We ran LAK on r²SCAN geometries on zirconium-doped β-Ga₂O₃ (C2/m) at a doping level of 6.3×10²⁰ cm⁻³ (1.67% of the gallium sites) (periodic array of neutral dopants, site beside 6 O, at the undoped r2SCAN lattice, no spin-orbit coupling) (remark: not checked against measurements) and found that its Fermi level above the conduction band edge (undoped host with as many electrons in jellium) is 0.820 eV.
When InGaZnO4 (R3m) with Sn on 25% of the Ga sites (3.1×10²¹ cm⁻³) (crystal with Ga and Zn in separate layers, periodic array of neutral dopants, at the undoped r2SCAN lattice, no spin-orbit coupling) is calculated with r2SCAN (remark: not checked against measurements), the Fermi level above the conduction band edge (undoped host with as many electrons in rigid bands) is 1.979 eV and the density of states at the Fermi level (undoped host with as many electrons in rigid bands) is 3.4e+21 per eV per cm³.
When the R3m phase of InGaZnO₄ with silicon impurities occupying 6.25% of the gallium lattice sites (7.7×10²⁰ per cm³) (crystal with Ga and Zn in separate layers, periodic array of neutral dopants, at the undoped r2SCAN lattice, no spin-orbit coupling) is calculated with r2SCAN (remark: not checked against measurements), the Fermi level above the conduction band edge is 1.000 eV.
When InP (F-43m) with Si replacing 3.7% of the In atoms (7.3×10²⁰ cm⁻³) (periodic array of neutral dopants, at the undoped r2SCAN+rVV10 lattice, no spin-orbit coupling) is calculated with r2SCAN (remark: not checked against measurements), the Fermi level above the conduction band edge (undoped host with as many electrons in rigid bands) is 0.949 eV and the density of states at the Fermi level (undoped host with as many electrons in rigid bands) is 4.5e+21 per eV per cm³.
When F-43m 3C-SiC with P impurities filling 3.7% of the C sites (N_P = 1.8×10²¹ cm⁻³) (periodic array of neutral dopants, at the undoped r2SCAN lattice, no spin-orbit coupling) is calculated with TASK on r²SCAN geometries (remark: not checked against measurements), the Fermi level above the conduction band edge (undoped host with as many electrons in rigid bands) is 0.761 eV and the density of states at the Fermi level (undoped host with as many electrons in rigid bands) is 4e+21 per eV per cm³.
When crystalline InGaZnO₄ (R3m) at a substitutional Zr doping level of 3.1×10²¹/cm³ (Ga-site fraction 25%) (crystal with Ga and Zn in separate layers, periodic array of neutral dopants, at the undoped r2SCAN lattice, no spin-orbit coupling) is calculated with HSE06 on r²SCAN geometries (remark: not checked against measurements), the Fermi level above the conduction band edge (undoped host with as many electrons in jellium) is 2.116 eV.
We ran r2SCAN on F-43m 3C-SiC with N impurities filling 3.12% of the C sites (N_N = 1.5×10²¹ cm⁻³) (periodic array of neutral dopants, at the undoped r2SCAN lattice, no spin-orbit coupling) (remark: not checked against measurements) and found that its Fermi level above the conduction band edge (undoped host with as many electrons in jellium) is 0.644 eV.
When Se-substituted InP (F-43m, P-site dopant fraction 6.25%, dopant concentration 1.2×10²¹ cm⁻³) (periodic array of neutral dopants, at the undoped r2SCAN+rVV10 lattice, no spin-orbit coupling) is calculated with r2SCAN (remark: not checked against measurements; the sampled k-points may miss some valleys), the Fermi level above the conduction band edge (undoped host with as many electrons in jellium) is 1.031 eV.
We ran r2SCAN on Ge-doped GaN (P63mc, 1.39% of Ga sites substituted, 6.1×10²⁰ cm⁻³) (periodic array of neutral dopants, at the undoped r2SCAN lattice, no spin-orbit coupling) (remark: not checked against measurements) and found that its Fermi level above the conduction band edge (undoped host with as many electrons in rigid bands) is 0.968 eV and its density of states at the Fermi level (undoped host with as many electrons in rigid bands) is 1.3e+21 per eV per cm³.
We ran r2SCAN on SiGe (F-43m) with Sb replacing 0.926% of the Si atoms (2.2×10²⁰ cm⁻³) (ordered alloy, periodic array of neutral dopants, at the undoped r2SCAN lattice, no spin-orbit coupling) (remark: not checked against measurements) and found that its Fermi level above the conduction band edge (undoped host with as many electrons in rigid bands) is 0.105 eV and its density of states at the Fermi level (undoped host with as many electrons in rigid bands) is 3.1e+21 per eV per cm³.
When SiGe (F-43m) with P replacing 1.56% of the Si atoms (3.7×10²⁰ cm⁻³) (ordered alloy, periodic array of neutral dopants, at the undoped r2SCAN lattice, no spin-orbit coupling) is calculated with LAK on r²SCAN geometries (remark: not checked against measurements), the Fermi level above the conduction band edge (undoped host with as many electrons in jellium) is 0.145 eV.
We ran r2SCAN on Ti-doped In₂O₃ (Ia-3, 9.5×10²⁰ cm⁻³, 3.12% of In sites substituted) (periodic array of neutral dopants, site beside 6 O, at the undoped r2SCAN lattice, site symmetry 2, no spin-orbit coupling) (remark: not checked against measurements; another form is close in energy, and other methods may prefer it) and found that its Fermi level above the conduction band edge (undoped host with as many electrons in rigid bands) is 1.207 eV and its density of states at the Fermi level (undoped host with as many electrons in rigid bands) is 1.6e+21 per eV per cm³.
When P63mc 4H-SiC with 1.56% substitution of C by Sb (7.6×10²⁰ cm⁻³) (periodic array of neutral dopants, site beside 4 Si (hexagonal), at the undoped r2SCAN lattice, site symmetry 3m, no spin-orbit coupling) is calculated with HSE06 on r²SCAN geometries (remark: not checked against measurements; another form is close in energy, and other methods may prefer it; the Fermi level is uncertain), the Fermi level above the conduction band edge is 0.304 eV.
When P42/mnm SnO₂ with [As_Sn] = 1.1×10²¹ cm⁻³ (4.17% of Sn sites) (periodic array of neutral dopants, at the undoped r2SCAN lattice, no spin-orbit coupling) is calculated with HSE06 on r²SCAN geometries (remark: not checked against measurements), the Fermi level above the conduction band edge (undoped host with as many electrons in rigid bands) is 1.317 eV and the density of states at the Fermi level (undoped host with as many electrons in rigid bands) is 1.7e+21 per eV per cm³.
We ran r²SCAN on r²SCAN+rVV10 geometries on chlorine-doped 2H-WS₂ (P63/mmc) at a doping concentration of 2.3×10²¹ cm⁻³ (6.25% of S sites) (bulk layered crystal, periodic array of neutral dopants, at the undoped r2SCAN+rVV10 lattice, no spin-orbit coupling) (remark: not checked against measurements) and found that its Fermi level above the conduction band edge (undoped host with as many electrons in rigid bands) is 0.272 eV and its density of states at the Fermi level (undoped host with as many electrons in rigid bands) is 1.6e+22 per eV per cm³.
We ran LAK on r²SCAN geometries on Si-doped ZnO (P63mc, 2.08% of Zn sites substituted, 8.8×10²⁰ cm⁻³) (periodic array of neutral dopants, at the undoped r2SCAN lattice, no spin-orbit coupling) (remark: not checked against measurements) and found that its Fermi level above the conduction band edge (undoped host with as many electrons in rigid bands) is 1.437 eV and its density of states at the Fermi level (undoped host with as many electrons in rigid bands) is 2.6e+21 per eV per cm³.
We ran r2SCAN on the R3m phase of InGaZnO₄ with zirconium impurities occupying 6.25% of the indium lattice sites (7.7×10²⁰ per cm³) (crystal with Ga and Zn in separate layers, periodic array of neutral dopants, at the undoped r2SCAN lattice, no spin-orbit coupling) (remark: not checked against measurements) and found that its Fermi level above the conduction band edge (undoped host with as many electrons in rigid bands) is 1.000 eV and its density of states at the Fermi level (undoped host with as many electrons in rigid bands) is 1.5e+21 per eV per cm³.
We ran TASK on r²SCAN geometries on bulk ZnO (P63mc) in which zirconium occupies 6.25% of the zinc positions (impurity density 2.6×10²¹ cm⁻³) (periodic array of neutral dopants, at the undoped r2SCAN lattice, no spin-orbit coupling) (remark: not checked against measurements) and found that its Fermi level above the conduction band edge is 2.276 eV.
We ran TASK on r²SCAN geometries on bulk ZnO (P63mc) in which boron occupies 6.25% of the zinc positions (impurity density 2.6×10²¹ cm⁻³) (periodic array of neutral dopants, at the undoped r2SCAN lattice, no spin-orbit coupling) (remark: not checked against measurements) and found that its Fermi level above the conduction band edge (undoped host with as many electrons in jellium) is 1.741 eV.
When Ge-doped ZnO (P63mc, 2.08% of Zn sites substituted, 8.8×10²⁰ cm⁻³) (periodic array of neutral dopants, at the undoped r2SCAN lattice, no spin-orbit coupling) is calculated with TASK on r²SCAN geometries (remark: not checked against measurements), the Fermi level above the conduction band edge (undoped host with as many electrons in jellium) is 1.419 eV.
When bulk ZnO (P63mc) in which scandium occupies 6.25% of the zinc positions (impurity density 2.6×10²¹ cm⁻³) (periodic array of neutral dopants, at the undoped r2SCAN lattice, no spin-orbit coupling) is calculated with HSE06 on r²SCAN geometries (remark: not checked against measurements), the Fermi level above the conduction band edge is 1.788 eV.
When germanium (space group Fd-3m) substitutionally doped with antimony to 6.8×10²⁰ atoms/cm³ (1.56 atomic percent) (periodic array of neutral dopants, at the undoped r2SCAN lattice, no spin-orbit coupling, conduction band edge taken at L) is calculated with HSE06 on r²SCAN geometries (remark: not checked against measurements; the sampled k-points may miss some valleys), the Fermi level above the conduction band edge is 0.404 eV.
We ran LAK on r²SCAN geometries on crystalline InGaZnO₄ (R3m) at a substitutional Sb doping level of 1.4×10²¹/cm³ (Zn-site fraction 11.1%) (crystal with Ga and Zn in separate layers, periodic array of neutral dopants, at the undoped r2SCAN lattice, no spin-orbit coupling) (remark: not checked against measurements) and found that its Fermi level above the conduction band edge (undoped host with as many electrons in jellium) is 1.312 eV.
We ran LAK on r²SCAN geometries on InP (F-43m) with Te on 1.56% of the P sites (3.1×10²⁰ cm⁻³) (periodic array of neutral dopants, at the undoped r2SCAN+rVV10 lattice, no spin-orbit coupling) (remark: not checked against measurements; the sampled k-points may miss some valleys) and found that its Fermi level above the conduction band edge (undoped host with as many electrons in jellium) is 0.728 eV.